Simulation summary

ZnPt2Mo in No. 123 was studied in HSE06, where its minimum optical phonon frequency ω_min at the Γ point (imaginary modes negative) equals 91.61 cm^-1.
Within r²SCAN, Ru5TaSi4 in No. 123 (biaxial ε∥ = +0.75%, (110) plane) is found to have a minimum optical phonon frequency ω_min at the Γ point (imaginary modes negative) of 13.79 cm^-1.
ZnSr2BaSi2O8 in No. 164 (biaxial ε∥ = -2.25%, (11-20) plane) was studied in PBEsol, where its minimum optical phonon frequency ω_min at the Γ point (imaginary modes negative) equals -54.11 cm^-1, its one-third of the trace of the high-frequency dielectric tensor equals 3.575 and its polarization-averaged long-wavelength refractive index equals 1.891.
AuSrAs in No. 187 was studied in AM05, where its minimum optical phonon frequency ω_min at the Γ point (imaginary modes negative) equals 49.76 cm^-1.
Within PBEsol, Pd2NiTi in No. 123 is found to have a minimum optical phonon frequency ω_min at the Γ point (imaginary modes negative) of 134.3 cm^-1.
In2AlMgSr2 in No. 8 (ε_[010] = +2.25%, uniaxial) was studied in r²SCAN, where its minimum optical phonon frequency ω_min at the Γ point (imaginary modes negative) equals 65.54 cm^-1.
Within PBEsol, Au2HPS4 in No. 1 ((001) in-plane biaxial strain of +3%, no out-of-plane cell relaxation) is found to have a minimum optical phonon frequency ω_min at the Γ point (imaginary modes negative) of 42.47 cm^-1, a one-third of the trace of the high-frequency dielectric tensor of 5.774 and a polarization-averaged long-wavelength refractive index of 2.403.
Rb2Ag2ThO4 in C2/m (on the lattice of Rb2Na2ThO4) was studied in PBEsol, where its minimum optical phonon frequency ω_min at the Γ point (imaginary modes negative) equals 46.38 cm^-1, its one-third of the trace of the high-frequency dielectric tensor equals 4.470 and its polarization-averaged long-wavelength refractive index equals 2.114.